DFT results

1. AuNiPdSn$_{2}$ (space group P3m1): LDA formation energy -0.2 eV/atom
2. AsAuCs$_{2}$ (space group Cmcm), P = 4 GPa: r2SCAN (remark: without LO-TO splitting) highest zone-center phonon frequency 224 cm-1
3. Ca$_{2}$PdZn$_{2}$ (space group Immm): HSE06 density of states within about 0.2 eV of the Fermi level 0.476 states/eV per atom
4. Ga$_{2}$O$_{7}$Si$_{2}$ (space group C2/m), constrained to the Al$_{2}$Si$_{2}$O$_{7}$ lattice: HSE06+BSE refractive index at 589 nm with excitons 1.860